Relaxed structures from a DFT study of WF6 adsorbed on GaN(10-10), with one NH2 on each top Ga and one H on each top N

They can include metastable forms and reference structures, such as a clean host or a free molecule. Learned potentials proposed many of the starting structures, and made any amorphous part.

A slab (F6Ga48H36N60W), relaxed in r2SCAN+rVV10 with the first 72 atoms held:
151
Lattice="10.8451 0 0 -4.9375 9.0948 0 0 0 35" pbc="T T F"
H 2.153 0.94 5
H 4.947 2.454 5.001
H 7.739 3.969 5
H -0.313 5.485 5.001
H 2.476 7.003 5
H 5.271 8.517 5.001
H 4.32 0.944 5.148
H 7.113 2.458 5.148
H -0.94 3.975 5.149
H 1.854 5.49 5.149
H 4.644 7.007 5.148
H -3.407 8.523 5.148
N 1.445 0.383 5.471
N 4.237 1.899 5.471
N 7.03 3.414 5.471
N -1.023 4.93 5.472
N 1.769 6.446 5.472
N 4.561 7.962 5.471
H 8.385 1.216 6.479
H 0.332 2.733 6.479
H 3.125 4.248 6.479
H 5.918 5.764 6.479
H -2.135 7.279 6.479
H 0.656 8.796 6.479
Ga 1.394 0.711 7.309
Ga 4.186 2.227 7.309
Ga 6.979 3.743 7.309
Ga -1.074 5.258 7.309
Ga 1.718 6.775 7.31
Ga 4.51 8.29 7.309
N 8.537 0.934 7.448
N 0.484 2.45 7.448
N 3.276 3.966 7.448
N 6.068 5.481 7.448
N -1.985 6.997 7.448
N 0.807 8.513 7.448
Ga 6.809 0.778 8.312
N 3.084 0.95 8.274
Ga -1.244 2.294 8.312
N 5.876 2.466 8.274
Ga 1.548 3.81 8.312
N 8.668 3.982 8.274
Ga 4.341 5.326 8.312
N 0.615 5.498 8.275
Ga -3.712 6.841 8.312
N 3.407 7.013 8.274
Ga -0.92 8.357 8.312
N 6.199 8.529 8.274
N 7.122 0.198 10.128
Ga 2.789 1.514 10.105
N -0.93 1.714 10.127
Ga 5.582 3.03 10.106
N 1.862 3.23 10.127
Ga 8.374 4.546 10.106
N 4.654 4.745 10.127
Ga 0.321 6.062 10.106
N -3.399 6.261 10.127
Ga 3.113 7.577 10.106
N -0.607 7.777 10.128
Ga 5.905 9.093 10.105
Ga 5.421 0.001 11.048
N 1.697 0.198 11.031
Ga 8.213 1.517 11.047
N 4.489 1.714 11.031
Ga 0.16 3.033 11.048
N 7.282 3.229 11.032
Ga 2.952 4.549 11.048
N -0.771 4.745 11.031
Ga 5.745 6.064 11.048
N 2.021 6.261 11.031
Ga -2.309 7.58 11.048
N 4.813 7.777 11.031
Ga 1.395 0.756 12.864
N 8.515 0.955 12.873
Ga 4.187 2.276 12.863
N 0.462 2.467 12.878
Ga 6.983 3.79 12.866
N 3.255 3.989 12.882
Ga -1.077 5.306 12.863
N 6.052 5.501 12.878
Ga 1.718 6.822 12.865
N -2.005 7.019 12.874
Ga 4.512 8.341 12.861
N 0.786 8.533 12.876
Ga 6.816 0.758 13.795
N 3.098 0.959 13.784
Ga 9.605 2.271 13.803
N 5.886 2.473 13.789
Ga 1.546 3.785 13.793
N -2.163 3.988 13.788
Ga 4.356 5.309 13.791
N 0.625 5.5 13.785
Ga -3.702 6.822 13.803
N 3.424 7.019 13.782
Ga -0.915 8.336 13.799
N 6.21 8.533 13.781
Ga -0.005 0.018 15.606
N 7.11 0.201 15.62
Ga 2.78 1.521 15.608
N 9.899 1.707 15.621
Ga 5.586 3.042 15.611
N 1.851 3.224 15.639
Ga -2.474 4.563 15.612
N 4.655 4.74 15.639
Ga 0.298 6.079 15.604
N 7.444 6.257 15.624
Ga 3.117 7.616 15.597
N -0.619 7.772 15.623
N 2.037 6.255 16.449
N 1.723 0.162 16.467
N 4.504 1.696 16.489
N 7.304 3.204 16.485
Ga 2.934 4.564 16.456
N -0.748 4.709 16.493
N 4.836 7.75 16.485
Ga 8.216 1.477 16.596
Ga 0.161 2.973 16.62
Ga 5.768 6.034 16.607
Ga -2.303 7.545 16.599
Ga 0.492 9.053 16.586
H 1.495 0.586 17.385
H 4.323 1.999 17.448
H 7.128 3.59 17.421
H -0.891 5.064 17.442
H 1.867 6.599 17.398
H 4.655 8.106 17.43
N 0.498 2.116 18.241
N 8.507 0.822 18.333
F 3.225 4.055 18.255
N 6.165 5.356 18.313
N 0.777 8.389 18.314
N -1.972 6.947 18.364
H 7.85 0.083 18.573
H -0.3 1.573 18.564
H -2.61 6.186 18.593
H 0.017 7.761 18.57
H 5.428 4.748 18.658
F 1.151 5.04 18.842
H 0.85 2.664 19.012
H 6.215 6.084 19.019
H -2.155 7.675 19.049
H 0.85 9.086 19.047
H 8.448 1.514 19.072
F 3.31 6.485 19.181
W 2.537 5.09 20.15
F 4.281 4.385 20.377
H 0.19 6.188 20.416
F 1.985 3.373 20.597
N 1.057 6.061 20.923
F 3.102 5.683 21.839
H 1.091 6.479 21.839
